Computed values

Compound; Symmetry; System; Functional; Remark; Result
polar o-HfO2 with 6.25% of the cations replaced by Ho and 1.56% of the O sites left vacant as compensation; -; fully relaxed Hf30Ho2O63 supercell, one special quasi-random structure; HSE; not checked against measurements; direction-averaged optical permittivity 4.36
ordered Mg0.5Zn0.5O; Pmc2_1; B interstitial (B(i)), ordered structure, atoms exchanged with the bulk elements; HSE; "a lower state may be missing; not checked against measurements"; "defect formation energy at mid-gap -0.23 eV; stable charge state q at midgap EF 3 e; defect formation energy of the +3 charge state for EF at the valence band edge -6.03 eV; defect formation energy of the +1 charge state for EF at the valence band edge -0.44 eV"
bare (0001) face of beta-Si3N4; -; "surface N atom (bonded to 2 Si, and to C of the adsorbate; 0.2 Å below the adsorbate-free surface's top heavy atom) beside reacted octafluorocyclobutane (split into C4F5 (on N and Si) and 3 × F (on Si)), adsorbed at a surface density of 0.67 × 10¹⁴ per cm²"; r²SCAN+rVV10; "the surface is metastable, as it has a lower form; other products may be lower"; "shortest N-Si bond distance 1.75 Å; longest N-Si bond distance 1.79 Å; r(N_surf–C_ads) 1.43 Å"
zirconium monocarbide; Fm-3m; Ir diffusing by the vacancy mechanism, replacing zirconium, with a zirconium-site vacancy as its partner; RPBE on r²SCAN geometries; not checked against measurements; solute–vacancy binding energy (positive = attractive) 2.31 eV
a 6-atom Nb cluster on bare monoclinic HfO2(-111); -; lowest form found, unreacted with the surface; GGA-PBEsol; the same calculation in r2SCAN+rVV10 missed its lab check; "formation energy per atom relative to the bulk metal 1.88 eV; reaction energy for dissociation into adsorbed fragments of 4 and 2 atoms 3.27 eV; reaction energy for dissociation into adsorbed fragments of 3 and 3 atoms 2.73 eV"
clean Pt(111) surface; -; "C atom (in C12H9Co2O6; bonded to 4 C) of reacted dicobalt hexacarbonyl tert-butylacetylene (split into C12H9Co2O6 (on Pt) and H (on Pt)), adsorbed at a surface density of 0.94 × 10¹⁴ per cm²"; r²SCAN ΔSCF on r²SCAN+rVV10 geometries; "not checked against measurements; other products may be lower"; "core-level C 1s binding-energy shift (relative to C bonded to 4 C in gaseous CCTBA, after adding the adsorbate-free surface's work function) -1.11 eV; initial-state part of the C 1s shift (relative to C bonded to 4 C in gaseous CCTBA, after adding the adsorbate-free surface's work function) 0.68 eV; final-state (screening) part of the C 1s shift (relative to C bonded to 4 C in gaseous CCTBA, after adding the adsorbate-free surface's work function) -1.79 eV"
Sr-doped monoclinic Hf0.5Zr0.5O2 (P21/c) with Sr on 3.12% of cation sites and charge-compensating vacancies on 1.56% of O sites; -; coherent with the (001) plane of the polar phase at +3% biaxial strain, in its own most stable orientation, one SQS supercell (Zr16Hf15SrO63); GGA-PBEsol; not checked against measurements; total energy relative to the ferroelectric orthorhombic (Pca2_1) film -103.5 meV per formula unit
NH3 adsorbed on Ru(0001) already carrying 3.9 C2H5 adsorbates per square nanometre; -; lateral cell area: 1.02 nm²; r²SCAN+rVV10//rev-vdW-DF2; the same calculation in rev-vdW-DF2 missed its lab check on clean surfaces; "binding energy to the surface (negative if bound) -0.83 eV; coverage-induced change in adsorption energy from the clean surface (positive if weaker) 0.48 eV"